{"formula": "YScAlN₃", "sg": "P3m1, no. 156", "xc": "rev-vdW-DF2", "volume per atom [Å³ per atom]": 11.4}
{"formula": "L12 Pt₃Cd", "case": "same cell size and shape as Pt₃Ag", "xc": "HSE06 hybrid DFT", "remark": "doubtful: differences from other cells or methods may come from unequal k-meshes, smearings or other settings; without LO-TO splitting", "ω_max(Γ) [cm^-1]": 204}
{"formula": "3R-GaSe", "case": "+1.6% strain along [112̄0], no Poisson relaxation", "xc": "rVV10", "wavenumber of the lowest-lying optical phonon at the Brillouin zone centre (negative if imaginary) [cm^-1]": 54.22}
{"formula": "NbPtAl₂", "sg": "P4/mmm, no. 123", "case": "-0.75% [001] uniaxial strain", "xc": "SCAN", "remark": "doubtful: it relaxed to a cell whose proportions differ from the given one's by over 8%", "volume per atom [Å³ per atom]": 15.2}
{"formula": "ordered Sn₀.₆Ge₀.₂Si₀.₂", "sg": "R3m, no. 160", "xc": "HISS", "theoretical band gap [eV]": 0.28}
{"formula": "ordered ZnTe₀.₇₅Se₀.₂₅", "sg": "P4̄3m, no. 215", "xc": "B1WC", "remark": "doubtful: it includes the strain energy of another functional's geometry", "energy of mixing ΔE_mix (reference states: ZnTe and ZnSe, both in space group F4̄3m) [meV atom⁻¹]": 17.12}
{"formula": "ZnGaAlS₂O₂", "sg": "C2, no. 5", "xc": "HSE06 hybrid DFT", "enthalpy of formation [eV atom⁻¹]": -1.53}
{"formula": "CaAlSiN₃", "sg": "P2₁, no. 4", "xc": "HSEsol", "wavenumber of the lowest-lying optical phonon at the Brillouin zone centre (negative if imaginary) [cm^-1]": 186.0}